Computed values

According to r2SCAN, substitutional Al on the Zr sublattice paired with a single Zr vacancy in zirconium trialuminide in Pm-3m, #221 (remark: this method missed its lab check on diffusion in compounds) has an effective formation energy at 300 °C and exact stoichiometry of 2.40 eV.
According to r2SCAN, the Al adatom on Al-terminated fluorite PtAl2(111) (ideal bulk truncation, energetically most favorable termination) (remark: not checked against measurements) has an effective formation energy (stoichiometric bulk reference, 300 °C) of 0.31 eV.
At the PBEsol level, Si on Hf's site paired with one Hf vacancy in Hf2Si in I4/mcm (remark: the same calculation in r2SCAN missed its lab check on diffusion in compounds) shows an effective formation energy at 300 °C and exact stoichiometry of 5.90 eV.
At the PBEsol level, the aluminum vacancy in Al2La in Fd-3m, #227 (remark: the same calculation in r2SCAN missed its lab check on diffusion in compounds) shows an effective formation energy at 300 °C and exact stoichiometry of 1.48 eV.
According to RPBE, a single Sc adatom on the Al-terminated (111) surface of C15-Al2Sc (ideal bulk truncation, energetically most favorable termination) (remark: not checked against measurements) has an effective formation energy (stoichiometric bulk reference, 300 °C) of 0.40 eV.
At the PBEsol level, Si vacancy in Ni3Si in Pm-3m (remark: the same calculation in r2SCAN missed its lab check on diffusion in compounds; uses lower magnetic states in which it wasn't relaxed) shows an effective formation energy at 300 °C and exact stoichiometry of 2.29 eV.
According to r2SCAN, the Au vacancy on Au-terminated fluorite AuAl2(100) (ideal bulk truncation, energetically most favorable termination) (remark: not checked against measurements; its lowest form is 2 × Au vacancy plus Au on Al's site plus Al adatom; this ideal face wouldn't be stable in equilibrium) has an effective formation energy (stoichiometric bulk reference, 300 °C) of 0.15 eV.
At the RPBE level, the Si adatom on Si-terminated C54 TiSi2(011) (top atoms shifted to the lowest form found in the cut's own cell, with a the shortest axis and c the longest) (remark: not checked against measurements; its lowest form is Si vacancy plus 2 × Si adatom; this form of the face wouldn't be stable in equilibrium) shows an effective formation energy (stoichiometric bulk reference, 300 °C) of -0.39 eV.
At the r2SCAN level, the silicon vacancy in pentatitanium trisilicide in P6_3/mcm, #193 (remark: this method missed its lab check on diffusion in compounds; uses lower magnetic states in which it wasn't relaxed) shows an effective formation energy at 300 °C and exact stoichiometry of 2.14 eV.
According to RPBE, the Si vacancy on Si/Zr-terminated CuAl2-type Zr2Si(101) (ideal cut, lowest-energy termination) (remark: not checked against measurements; uses lower magnetic states in which it wasn't relaxed; this ideal face wouldn't be stable in equilibrium) has an effective formation energy (stoichiometric bulk reference, 300 °C) of 1.26 eV.
According to RPBE, atomic Al adsorbed on the Al-terminated (001) surface of Al3Ti (Strukturbericht D0_22) (ideal bulk truncation, energetically most favorable termination) (remark: not checked against measurements) has an effective formation energy (stoichiometric bulk reference, 300 °C) of 0.39 eV.
At the r2SCAN level, the aluminum vacancy in Zr3Al in Pm-3m, #221 (remark: this method missed its lab check on diffusion in compounds) shows an effective formation energy at 300 °C and exact stoichiometry of 2.39 eV.